DFT results

DFT (r2SCAN) run on Ca3Pd3In (Cmcm) finished: d_NN(Pd–Pd) = 2.69 angstrom, nearest-neighbour bond length d(Pd–In) = 2.70 angstrom, nearest-neighbour bond length d(Ca–Pd) = 3.04 angstrom
DFT (r2SCAN) run on Zr4RuBi2 (I4/mcm) finished: d_NN(Ru–Ru) = 2.73 angstrom, nearest-neighbour bond length d(Zr–Ru) = 2.77 angstrom, nearest-neighbour bond length d(Zr–Bi) = 3.06 angstrom
DFT (r2SCAN) run on Hf2TiIn (P4/mmm) finished: nearest-neighbour bond length d(Hf–In) = 3.06 angstrom, nearest-neighbour bond length d(Hf–Ti) = 3.06 angstrom
DFT (r2SCAN) run on ScZnInGa (Pmmm) finished: nearest-neighbour bond length d(Sc–Ga) = 2.93 angstrom, nearest-neighbour bond length d(Zn–In) = 2.93 angstrom
DFT (r2SCAN) run on BaRuIrP2 (I-4m2) finished: nearest-neighbour bond length d(Ir–P) = 2.33 angstrom, nearest-neighbour bond length d(Ru–P) = 2.33 angstrom, nearest-neighbour bond length d(Ba–P) = 3.43 angstrom
DFT (r2SCAN) run on Au8Ga (Immm) finished: d_NN(Au–Au) = 2.84 angstrom, nearest-neighbour bond length d(Au–Ga) = 2.87 angstrom
DFT (r2SCAN) run on BaLaMnH6 (F-43m) finished: nearest-neighbour bond length d(Mn–H) = 1.69 angstrom, nearest-neighbour bond length d(Ba–H) = 2.69 angstrom, nearest-neighbour bond length d(La–H) = 2.69 angstrom
DFT (r2SCAN) run on Y2MnS4 (Fd-3m) finished: nearest-neighbour bond length d(Mn–S) = 2.47 angstrom, nearest-neighbour bond length d(Y–S) = 2.74 angstrom
r2SCAN+rVV10 run on FrAlBr4 (Pnma) finished: nearest-neighbour bond length d(Al–Br) = 2.30 angstrom, nearest-neighbour bond length d(Fr–Br) = 3.74 angstrom
r2SCAN+rVV10 run on NaLi2ICl6 (P1) finished: nearest-neighbour bond length d(Li–Cl) = 2.25 angstrom, nearest-neighbour bond length d(I–Cl) = 2.48 angstrom, nearest-neighbour bond length d(Na–Cl) = 2.70 angstrom
r2SCAN+rVV10 run on Rb5SrNbAs4 (Cc) finished: nearest-neighbour bond length d(Nb–As) = 2.49 angstrom, nearest-neighbour bond length d(Sr–As) = 3.17 angstrom, nearest-neighbour bond length d(Rb–As) = 3.37 angstrom
r2SCAN+U run on CdPuF6 (R-3m) finished: nearest-neighbour bond length d(Pu–F) = 2.16 angstrom, nearest-neighbour bond length d(Cd–F) = 2.22 angstrom
r2SCAN+rVV10 run on Na2AgSbCl8 (P2/m) finished: nearest-neighbour bond length d(Sb–Cl) = 2.39 angstrom, nearest-neighbour bond length d(Ag–Cl) = 2.40 angstrom, nearest-neighbour bond length d(Na–Cl) = 2.65 angstrom
DFT (r2SCAN) run on K2NaPdF6 (I4/mmm) finished: nearest-neighbour bond length d(Pd–F) = 1.95 angstrom, nearest-neighbour bond length d(Na–F) = 2.19 angstrom, nearest-neighbour bond length d(K–F) = 2.93 angstrom
DFT (r2SCAN) run on Cs2PbF6 (P-3m1) finished: nearest-neighbour bond length d(Pb–F) = 2.08 angstrom, nearest-neighbour bond length d(Cs–F) = 3.09 angstrom
DFT (r2SCAN) run on Pd6PtCu (P4/mmm) finished: nearest-neighbour bond length d(Pd–Cu) = 2.71 angstrom, d_NN(Pd–Pd) = 2.71 angstrom, nearest-neighbour bond length d(Pd–Pt) = 2.74 angstrom